Calculated properties

Q: What does r²SCAN give for the recoil ejection of O from the surface of α-quartz SiO2(0001) with 9.7 geminal silanols per nm² (kick along the outward normal to the O atom, which has 2 O-Si bonds to the surface and lies 1.51 Å below the highest atom, 1.44 nm² cell at 0 K)?
A: The mean length of its O-Si bonds to the surface (before the kick) is 1.62 Å, the net Bader charge of the kicked oxygen atom prior to recoil is -1.62 e and the mean Bader charge on the bonded Si neighbors before the kick is 3.23 e.